{"compound": "orthorhombic RbAu2PSe4", "space_group": "I222", "system": "(001)-plane biaxial strain: +2.25%, cell clamped out of plane", "method": "optB88-vdW", "calculated smallest direct gap [eV]": 1.581}
{"compound": "triclinic zirconium tin platinum selenide (ZrSnPt2Se8)", "space_group": "P1", "system": "(001)-plane biaxial strain: +2%, cell clamped out of plane", "method": "rev-vdW-DF2", "calculated smallest direct gap [eV]": 0.758}
{"compound": "CsK2Cl3", "space_group": "P-3m1", "method": "DFT-r2SCAN", "calculated smallest direct gap [eV]": 5.575}
{"compound": "C6H5IN2", "space_group": "P-1", "method": "HISS", "calculated smallest direct gap [eV]": 2.524, "harmonic mean of the directional hole effective masses [m₀]": 3.579}
{"compound": "cadmium dibromide", "system": "isolated sheet, uniaxial strain εyy = +1%, y in-plane and ⊥ shortest lattice vector", "method": "BLYP", "calculated smallest direct gap [eV]": 2.920}
{"compound": "rhombohedral yttrium scandium oxide (Y3ScO6)", "space_group": "R-3", "system": "+0.75% isotropic strain within the (10-10) plane", "method": "TASK", "calculated smallest direct gap [eV]": 6.209}
{"compound": "cadmium germanium diphosphide chalcopyrite", "system": "+1.6% isotropic strain within the (110) plane", "experiment": "unstrained CdGeP2 (I-42d): band gap = 1.8 eV (0 K)", "method": "DFT-HSE06", "calculated smallest direct gap [eV]": 1.580, "median energy of optical transitions [eV]": 4.740, "strain energy per atom [meV/atom]": 5.026, "direction-averaged in-plane stress σip (positive for tension) [GPa]": 2.280}
{"compound": "orthorhombic cesium lithium selenide (CsLiSe)", "space_group": "Cmcm", "method": "DFT-PBEsol", "calculated smallest direct gap [eV]": 1.832}